{"compound": "Ag18Bi5PtSe18", "space_group": "P1", "method": "r2SCAN+rVV10", "calculated band-gap energy [eV]": 0.00}